DFT results

rVV10+SOC gives BaGa [I4/mmm, no. 139] an average DOS within approximately ±0.2 eV of the Fermi level of 0.813 states/eV per atom.
r²SCAN predicts that CoNi2Pt(100) surface [I4/mmm, no. 139] (d_slab = 9.0 Å) has an average DOS within approximately ±0.2 eV of the Fermi level of 1.046 states/eV per atom, a spin polarisation of the electronic states near the Fermi level of -74.02 % and a largest atomic spin magnetic moment of 2.121 μ_B.
PBEsol predicts that ordered NbW0.5Mo0.5C2(11-20) surface [P3m1, no. 156] (d_slab = 7.4 Å) has an average DOS within approximately ±0.2 eV of the Fermi level of 0.568 states/eV per atom.
r²SCAN+rVV10 predicts that MgRhZnZr [F-43m, no. 216] has an average DOS within approximately ±0.2 eV of the Fermi level of 0.635 states/eV per atom and a mean Fermi speed of 4.485 10⁵ m/s.